DFT results

crystal  case  theory  remark  result
gas-phase addition reaction of WO$_{2}$Cl$_{2}$ with SiH$_{2}$Cl$_{2}$ giving WO(SiH$_{2}$ClO)Cl$_{3}$  -  ωB97X-D3(BJ)  -  Hirshfeld charge on W in the product 0.72 e; Hirshfeld charge on Si in the product 0.43 e
gas-phase insertion WH2Cp2 + SiH2 → WH(SiH3)Cp2  -  ωB97X-D3(BJ)  -  Hirshfeld charge on W in the product 0.15 e; Hirshfeld charge on Si in the product 0.09 e
gas-phase reaction WF6 + Si(O)(OSiH3)2 → W(OSiF(OSiH3)2)F5  second reactant: a molecular model of a silanone, which is an Si=O; surface modeled: silica  ωB97X-D3(BJ)  -  Hirshfeld charge on W in the product 0.98 e; net atomic charge on the product's reaction-site Si from Hirshfeld population analysis 0.65 e
insertion channel of the gas-phase SiH$_{2}$ + WOF$_{4}$ reaction leading to WO(SiH$_{2}$F)F$_{3}$  -  ωB97X-D3(BJ)  -  Hirshfeld charge on W in the product 0.81 e; Hirshfeld charge on Si in the product 0.32 e
the gas-phase addition WOCl4 + SiH4 → W(SiH3)(OH)Cl4  -  ωB97X-D3(BJ)  a species has a lower, rearranged form  Hirshfeld charge on W in the product 0.51 e
gas-phase addition pathway from WOF4 + H2O to W(OH)2F4  -  ωB97X-D3(BJ)  -  Hirshfeld charge on W in the product 0.93 e
gas-phase addition pathway from WOCl4 + H2O to W(OH)2Cl4  -  ωB97X-D3(BJ)  -  Hirshfeld charge on W in the product 0.69 e
gas-phase addition reaction of WOCl$_{4}$ with BH$_{3}$ giving WH(BH$_{2}$O)Cl$_{4}$  -  ωB97X-D3(BJ)  a species has a lower, rearranged form  Hirshfeld charge on W in the product 0.61 e; Hirshfeld charge on B in the product 0.25 e
vapor-phase oxidative addition (OA) step W(CO)$_{5}$ + H$_{2}$O → WH(OH)(CO)$_{5}$  -  ωB97X-D3(BJ)  -  Hirshfeld charge on W in the product 0.13 e
gas-phase addition reaction of WOF$_{4}$ with H$_{2}$ giving WH(OH)F$_{4}$  -  ωB97X-D3(BJ)  -  Hirshfeld charge on W in the product 0.87 e
the gas-phase addition WOCl4 + SiH4 → WH(SiH3O)Cl4  -  ωB97X-D3(BJ)  -  Hirshfeld charge on W in the product 0.60 e; Hirshfeld charge on Si in the product 0.38 e
gas-phase addition reaction of WOCl$_{4}$ with H$_{2}$ giving WH(OH)Cl$_{4}$  -  ωB97X-D3(BJ)  -  Hirshfeld charge on W in the product 0.59 e
the gas-phase addition WO2Cl2 + HCl → WO(OH)Cl3  -  ωB97X-D3(BJ)  -  Hirshfeld charge on W in the product 0.74 e